formula & space group & system & method & remark & result \\
\hline
gaseous Sn(hmds)(OH) & - & name: (bis(trimethylsilyl)amido)(hydroxo)tin & binary-encounter-Bethe (BEB) theory on Hartree-Fock orbitals with an ωB97M-V threshold & not checked against measurements & total electron-impact ionization cross section at 70 eV 31.0 Å²; total electron-impact ionization cross section at 100 eV 29.9 Å²; total electron-impact ionization cross section at 200 eV 23.4 Å²; total electron-impact ionization cross section at 500 eV 13.5 Å²; total electron-impact ionization cross section at 1000 eV 8.16 Å² \\
a-Al$_2$O$_3$-coated a-In$_3$GaZn$_2$O$_8$ & - & O atom (bonded to 1 S at 1.61 Å, 1 Al at 1.93 Å and 1 In at 2.35 Å; bonded to the added S; 1.8 Å into the amorphous In3GaZn2O8 from the interface) at an O vacancy with added S (charge +6; 1.1 Å into the amorphous In3GaZn2O8 from the interface) in a stack & HSE06 & one small model of the interface; includes a wider rearrangement of the stack; an unsure alignment; atoms move off their sites; the passivant doesn't stay bonded at the defect & intrinsic-atomic-orbital (IAO) charge of O (ground state) -0.76 e \\
orthorhombic hafnium oxide & Pca2$_1$ & substitutional Zr on the Hf site, charge -1, spin 1/2, about C1 symmetry, nucleus: Zr with 7 O at 2.10 to 2.29 Å, part of the defect and with the most spin & PBEsol on HSE06 geometries & hardly checked against measurements for such a metal; the electron may be partly the host's own; the orbital term is left out, and may be large; the isotropic part lacks core polarization & axial ⁹¹Zr hyperfine coupling b (A∥ = a + 2b) -15.7 MHz \\
Al(CH$_3$CH(CH$_2$)CH$_3$)Cl* and Cl* formation from Al(CH$_3$CH(CH$_2$)CH$_3$)Cl$_2$* on the RuAl(110) surface terminated by aluminum and ruthenium & - & - & harmonic transition-state theory on r²SCAN+rVV10//rev-vdW-DF2 & the same calculation in rev-vdW-DF2 missed its lab check on barriers; the slab's lower magnetic state isn't used & log10 of the forward rate constant in s⁻¹ (200 °C) 10.2; log10 of the forward rate constant in s⁻¹ (300 °C) 10.6; log10 of the forward rate constant in s⁻¹ (400 °C) 10.9; log10 of the backward rate constant in s⁻¹ (300 °C, per site at unit coverages) 11.3; log10 of the reaction probability per collision from the gas (300 °C) 0.0 \\
sapphire (alumina) & - & Rh interstitial, charge +2, spin 1/2, about Ci symmetry, nucleus: O with 4 Al at 1.90 to 2.10 Å and 1 Rh at 2.01 Å, 2.01 Å from the atom with the most spin, mean of 4 alike & HSE06 & - & principal ¹⁷O hyperfine value (smallest in size) -7.31 MHz; principal ¹⁷O hyperfine value (middle in size) -7.52 MHz; principal ¹⁷O hyperfine value (largest in size) -15.9 MHz; core-polarization part of the isotropic ¹⁷O hyperfine coupling 1.22 MHz \\
unpassivated NiO(100) surface & - & etch step SF4(g) → F (on 1 Ni) + SF3 (on 2 Ni and 1 O), with the surface's Ni-O parted (SF4 breaking its S-F bond), 1.38 nm^2 surface supercell & ωB97M-V//r²SCAN+rVV10 & not checked against measurements; no Hubbard U & reaction energy (from the separated reactants to the product) -0.46 eV \\
F/Si(100)-(2×1) (two F per dimer, one on each atom) & - & one impact of a neutral 50 eV Ar atom, normal incidence, aimed 0.1 Å from the highest Si atom, on a line passing 0.59 Å from an F 1.5 Å above the top and 0.10 Å from an Si at the top, slab at 0 K, at the moment of greatest force on the projectile & PBEsol on r²SCAN geometries & not checked against measurements; one trajectory, not a mean & potential energy (relative to the slab at rest and the projectile far away) 14.99 eV \\
In$_2$O$_3$ with an amorphous structure & - & In atom (bonded to 5 O and 1 H; to 6 O without the defect; 2.04 Å from the defect) at an O vacancy holding two H (charge +2; as one H on metal and a hydroxyl; the missing O was bonded to 3 In; nearest metals In at 2.2 Å, In at 2.3 Å, In at 2.4 Å, In at 3.2 Å and In at 3.2 Å) & r2SCAN & not checked against measurements; a learned potential made the glass; without the cell's charged background, about 0.2 eV higher per unit of positive charge; with the core hole its sign may differ & initial-state In 1s binding-energy shift (relative to its element's mean in the defect-free film) 0.20 eV; initial-state In 1s binding-energy shift (relative to the same atom without the defect) 0.40 eV \\
P adatom on W(100) & - & - & transition-state theory on r²SCAN+rVV10 & this method missed its lab check on barriers; the slab's magnetism may be an artefact & rate per path of hopping in the easiest direction (25 °C) 4.7e-20 s⁻¹; rate per path of hopping in the easiest direction (100 °C) 1.4e-13 s⁻¹; rate per path of hopping in the easiest direction (250 °C) 3.6e-06 s⁻¹; rate per path of hopping in the easiest direction (400 °C) 0.045 s⁻¹ \\
GaN(0001) with a mixed termination of 75% Ga–NH$_2$ and 25% Ga–NH$_3$ & - & etch step *Ga + *NH2 + HF(g) + NH3(g) → *Ga-F + NH3(g) + NH3(g) (HF turning NH2 into NH3, with NH3 as the proton's relay), 1.05 nm^2 surface supercell & HSE06-D3(BJ)//r²SCAN+rVV10 & not checked against measurements; the polar slab has an unscreened field & activation barrier (from an intermediate) 1.35 eV; transition-state energy (relative to the separated reactants) 0.01 eV; reverse barrier (from an intermediate) 0.82 eV \\
cubic cobalt & Fm$\bar{3}$m & O atom adsorption on the (111) surface, vicinal (332) face without reconstruction, 11.3 Å terraces separated by close-packed B ledges (triangular microfacets), one O per 7.3 Å of ledge, occupying an fcc hollow at the centre of the terrace and bonding to 3 terrace Co & RPBE on rescaled PBEsol geometries & - & magnetic moment of O 0.2 μB \\
amorphous gallium-zinc oxide (5:1 Ga:Zn) & - & Ga atom (bonded to 4 O at 1.81 to 1.92 Å), pristine, quenched model 8 & LAK on r²SCAN geometries & such values missed their lab check; a learned potential made the glass & quadrupole coupling C_Q of ⁷¹Ga 15.4 MHz \\
Hf/Al(100), single adatom at a close-packed step & - & - & PBEsol & the same calculation in r2SCAN+rVV10 missed its lab check on metal adatoms; the adatom is metastable, as it's lower once it enters or rearranges the surface & adsorption energy at the step's foot, from the free atom (negative if bound) -5.665 eV \\
Cl-for-O substitution in amorphous Ga-Zn oxide with 1 Ga to every 1 Zn & - & - & r2SCAN & a learned potential made the glass; not checked against measurements & standard deviation over sites of the Fermi level, counted upwards from the conduction band minimum, at which the ion takes two electrons and parts into a neutral O vacancy and a distant ion (charge +1) 0.36 eV \\
amorphous-phase Si$_4$O$_5$N$_2$ & - & reaction Si-N + HCl → Si-Cl + H-N of one molecule with one Si-N bond, for one typical Si–N bond of length 1.71 Å, Si bound to 1 O and 3 N, departing N bound to 3 Si, Si–N–Si angles of 113° and 119° to this bond & r²SCAN+rVV10 & a learned potential made the glass & zero-point correction to the energy of the molecule beside the bond before it reacts (relative to the free gas and the empty glass) 0.07 eV \\
V at the Σ7 (21-30)[0001] symmetric tilt grain boundary in hcp Ru & - & one solute atom per 0.61 nm² & RPBE & only its sign in r2SCAN was checked against measurements; the host has moments that may be an artifact & Rice-Wang change in the work of separation per solute atom (negative if embrittling) (solute at its most stable site on either fracture surface) -0.07 eV \\
(101) face of α-cristobalite (SiO$_2$) bearing 4.9 single silanols (≡Si–OH) per square nanometre & - & reaction O-SiMe2(OMe)* + H2O → O-SiMe2(OH)* + MeOH (co-reactant's ligand exchange; following O-H* + SiMe2(OMe)2 → O-SiMe2(OMe)* + MeOH; the grafted Si is bonded to one O of the surface), slab area 1.63 nm² per cell & transition-state theory on HSE06-D3(BJ)//r²SCAN+rVV10 & r2SCAN+rVV10 missed its lab check on barriers; a higher saddle may lie on the way & log10 of the rate of crossing the barrier in s⁻¹ (from the gas at 1 Torr, per free site, 100 °C) -7.5; log10 of the rate of crossing the barrier in s⁻¹ (from the gas at 1 Torr, per free site, 200 °C) -5.7; log10 of the rate of crossing the barrier in s⁻¹ (from the gas at 1 Torr, per free site, 300 °C) -4.5; log10 of the rate of crossing the barrier in s⁻¹ (from the gas at 1 Torr, per free site, 400 °C) -3.7; log10 of the rate constant of crossing the barrier in s⁻¹ (from the adsorbed state, 100 °C) -6.3; log10 of the rate constant of crossing the barrier in s⁻¹ (from the adsorbed state, 200 °C) -2.5 \\
cubic germanium & Fd$\bar{3}$m & interstitial palladium atom at a pure-edge Lomer dislocation, Burgers vector 1/2⟨110⟩, line along ⟨110⟩, glide plane (001), core structure: 5/7 ring, one defect per 16.1 Å of line & HSE06 on r²SCAN geometries & the same calculation in r2SCAN missed its lab check in Si; an electronic state is unsure; the crystal between the cell's cores is strongly sheared & binding energy to the dislocation (positive if they attract, Fermi level 0.05 eV above the valence band) 1.00 eV; binding energy to the dislocation (positive if they attract, Fermi level 0.14 eV above the valence band) 1.00 eV \\
amorphous gallium-zinc oxide (2:1 Ga:Zn) & - & Zn atom (bonded to 4 O at 1.90 to 2.12 Å), pristine, quenched model 3 & r²SCAN with semicore states & such values missed their lab check; a learned potential made the glass & quadrupole coupling C_Q of ⁶⁷Zn 30.3 MHz \\
bare NiAl(110) & - & ordered monolayer of the alcohol C18H38O (R-OH → RO* + ½ H2, R = octadecyl), 3.46 molecules per nm², 2 per cell & optB88-vdW on rev-vdW-DF2 geometries & this kind of calculation missed its lab check; such changes were mostly too negative; noisy by about 0.05 eV & change in work function on coating -1.75 eV \\
Ni atom dissolved interstitially in amorphous Zr$_2$Al$_2$O$_7$ & - & lowest-energy site per supercell, averaged over supercells & DD-PBE0 on r²SCAN geometries & not checked against measurements; a learned potential made the glass; charge or spin leaves the guest in some cells; an electronic state is unsure & transition level above valence band (+1/0) 4.76 eV; transition level above valence band (0/-1) 4.89 eV \\
aluminum nitride & - & substitutional Ti on the Al site, total magnetic moment 1 μB for q = 0 and 2 μB for q = -1 & HISS & such values missed their lab check & relaxation energy (charge 0, from the geometry of charge -1) 0.90 eV; Huang Rhys factor (charge 0, from the geometry of charge -1) 11; effective phonon energy (charge 0, along the 0/-1 configuration coordinate) 79 meV; relaxation energy (charge -1, from the geometry of charge 0) 0.87 eV; Huang Rhys factor (charge -1, from the geometry of charge 0) 11; effective phonon energy (charge -1, along the 0/-1 configuration coordinate) 72 meV \\
SiH$_3$SiHSiH$_3$ on Ru/Si-terminated CsCl-type RuSi(110) precovered with 7.2 Cl atoms per square nanometre & - & cell cross-section 0.97 nm^2 & rev-vdW-DF2 & the surface itself rearranges; the layer rearranges into a higher form than its reference, and a lower one may exist; an adsorbate has partly split; an adsorbed state may be short-lived & shortest bond from adsorbate Si to surface Si 2.38 Å; shortest bond from adsorbate Si to surface Ru 2.40 Å; shortest bond from adsorbate H to surface Ru 1.68 Å; longest Si-H bond length within the adsorbate 1.80 Å; longest Si-Si bond length within the adsorbate 2.74 Å \\
an O vacancy near the interface of amorphous SiO2 on β-Ga2O3(-201) & - & 1.5 Å into the amorphous SiO2 from interface 1, total charge 0, reaction: among the atoms of Si-Si + a free H atom, a step that forms Ga-O and Si-H & r2SCAN & one path at one site in one model; a more direct path may be much lower; may include a change elsewhere in the stack; the start is hardly a minimum; only H's modes are counted; not checked against measurements & zero-point correction to the forward barrier (with hydrogen) 0.005 eV; zero-point correction to the forward barrier (with deuterium) 0.004 eV; zero-point correction to the reverse barrier (with hydrogen) -0.179 eV; zero-point correction to the reverse barrier (with deuterium) -0.127 eV; zero-point correction to the reaction energy (with hydrogen) 0.184 eV; zero-point correction to the reaction energy (with deuterium) 0.130 eV \\